Simulation summary

formula  case  method  shortest P-O distance (center to ligand) [Å]  longest P-O distance (center to ligand) [Å]  smallest O-P-O angle [degrees]  largest O-P-O angle [degrees]
gaseous P(OH)(OiPr)2⁺  doublet, cation of: hydroxydiisopropoxyphosphine  ωB97X-D3(BJ)  1.542  1.571  108  110